Computed values

[r2SCAN+rVV10] monoclinic Mg2PbSnSeTe3 [Pm]: formation energy = -0.71 eV/atom
[r2SCAN+D4] cubic InCuBa2 [Fm-3m]: volume = 34.8 Å³/atom
[SCC-DFTB (tight binding)] 3C-silver, +1% [110] uniaxial strain: calculated band gap = 0.00 eV [measured: unstrained Ag (Fm-3m): band gap 0 eV (a metal, no gap)]
[HSE06 hybrid DFT] VMo5 [Cmmm]: formation energy = -0.09 eV/atom
[GFN1-xTB (tight binding)] rhombohedral ordered Ga0.5Al0.5P [R-3m], +3% equibiaxial strain in (0001): lowest optical phonon at the zone centre (negative if imaginary) = 48.95 cm⁻¹
[r2SCAN meta-GGA] rhombohedral ordered Sn0.4Si0.1Ge0.5 [R3m], under 2 GPa pressure: lattice constant a = 4.201 Å, lattice constant c = 51.86 Å, density = 5.444 g/cm³, mean distance to the nearest neighbour = 2.514 Å, shortest distance from Ge to its first shell of neighbours = 2.381 Å, longest distance from Ge to its first shell of neighbours = 2.594 Å
[SevenNet-0 (machine-learned potential)] rhombohedral ordered Hg0.75Zn0.25S0.25Te0.75 [R3m], (11-20) in-plane biaxial strain of +2.4%, no out-of-plane cell relaxation (remark: without LO-TO splitting): highest zone-center phonon = 244 cm-1
[r2SCAN meta-GGA] trigonal InGeSbI6 [P312]: calculated band gap = 1.18 eV
[PBEsol+D3(BJ)] tetragonal Al2Mg6La [P4/mmm]: formation energy = -0.12 eV/atom
[DFT-LDA] monoclinic Mg2C3 (magnesium sesquicarbide) [C2/m], -1.5% equibiaxial strain in (100): energy relative to the unstrained cell = 2.486 meV/atom, mean in-plane stress, positive in tension = -2.556 GPa
[r2SCAN+D3(BJ)] RbCd2BO3Br2 [R32]: volume = 26.9 Å³/atom
[r2SCAN meta-GGA] Y2FeZnC [P4/mmm]: lowest optical phonon at the zone centre (negative if imaginary) = 62.00 cm⁻¹
[DFT (PBEsol)] cubic RhYTe [F-43m], (111) in-plane biaxial strain of -2.4%, no out-of-plane cell relaxation: calculated band gap = 0.61 eV
[DFT (PBEsol)] Sn2SeTe [Pmmn]: density of states within about 0.2 eV of the Fermi level = 0.183 states/eV per atom
[r2SCAN+D3(BJ)] monoclinic GaTeCl [P21/m]: lowest optical phonon at the zone centre (negative if imaginary) = 49.10 cm⁻¹
[PET-OMAD-S+D3(BJ) (machine-learned potential)] InGa4P3Sb2 [R3m], +3% biaxial strain in the (0001) plane, other dimensions held: energy relative to the unstrained cell = 19.36 meV/atom, mean in-plane stress, positive in tension = 4.078 GPa
[DFT-LDA] monoclinic Mo2ReS3Se2Te [Cm]: formation energy = -0.64 eV/atom
[HSE06 hybrid DFT] In4AlPAs4 [Imm2]: lattice constant a = 4.225 Å, lattice constant b = 4.225 Å, lattice constant c = 29.93 Å, density = 5.079 g/cm³, mean distance to the nearest neighbour = 2.569 Å, shortest distance from In to its first shell of neighbours = 2.568 Å
[HSE06 hybrid DFT] rhombohedral In2MgSiO6 [R3]: calculated smallest direct gap = 4.067 eV
[PBEsol+DMFT] tetragonal ZnMnLa6N2 [I4/mmm], +2.4% equibiaxial strain in (110): largest lasting moment of a d shell in the paramagnet = 3.744 μB, largest instantaneous moment of a d shell = 3.836 μB
[HSE06 hybrid DFT] HfScB4 [P6/mmm]: calculated band gap = 0.00 eV
[DFT (PBEsol)] Ti4W [R-3m]: lowest optical phonon at the zone centre (negative if imaginary) = 66.59 cm⁻¹
[r2SCAN meta-GGA] orthorhombic GaSc2N3 [Immm]: calculated smallest direct gap = 2.103 eV
[vdW-DF3-opt2] tetragonal CuCaTeF [P4/nmm]: formation energy = -1.92 eV/atom
[PET-OMat-S (machine-learned potential)] orthorhombic AgYS2 [P212121]: bulk modulus = 62 GPa
[r2SCAN meta-GGA] tetragonal Al2CuAuSe4 [I-4], shear strain of +1.12% between the [100] and [001] directions (remark: without LO-TO splitting): highest zone-center phonon = 367 cm-1
[r2SCAN meta-GGA] triclinic Ga2MgSe3Te [P1], +1.5% [010] uniaxial strain: lowest optical phonon at the zone centre (negative if imaginary) = 70.15 cm⁻¹, mean electronic relative permittivity = 6.271, long-wavelength refractive index (mean over directions) = 2.504
[PET-MAD-S 1.6 (machine-learned potential)] AlB2-type TaB2 [P6/mmm], -1% uniaxial strain along [11-20] (remark: without LO-TO splitting): highest zone-center phonon = 856 cm-1
[HISS] La4O [Pm-3m], -2.4% biaxial strain in the (110) plane: volume = 28.1 Å³/atom
[PET-MAD-S 1.6 (machine-learned potential)] rhombohedral SnMgBr6 [R-3]: formation energy = -1.16 eV/atom
[RPA@r2SCAN] Li4MgN2 [R-3m]: formation energy = -0.44 eV/atom
[DFT-LDA] W2V2Si3Ge [Pm]: density of states within about 0.2 eV of the Fermi level = 0.612 states/eV per atom